{"formula": "K2HgCdP2", "sg": "Ibam", "xc": "r²SCAN+rVV10", "density [g/cm3]": 4.93, "energy relative to the most stable decomposition products [meV atom⁻¹]": 86, "E_coh [eV atom⁻¹]": 2.20}
{"formula": "P4O8", "sg": "C2/c", "xc": "r²SCAN+D4", "lattice energy (E_latt) [kJ mol⁻¹]": 123.3, "lattice energy E_latt excluding the dispersion term [kJ mol⁻¹]": 60.1}
{"formula": "CuTaS2", "sg": "P63mc", "xc": "r²SCAN", "net magnetic moment μ [μB per atom]": 0.00}
{"formula": "Tl2SrO4", "sg": "Pnma", "xc": "HSE06", "calculated minimum vertical gap between the valence and conduction bands [eV]": 1.23, "density [g/cm3]": 9.25, "energy relative to the most stable decomposition products [meV atom⁻¹]": -19}